Computed values

Within r2SCAN+rVV10, Tl3U3TcS8 (R-3m) is found to have a ΔEf of -1.16 eV atom⁻¹.
Mn3Ru4Ga (Pmmm) was studied in DFT-r2SCAN, where its ΔEf equals -0.20 eV atom⁻¹.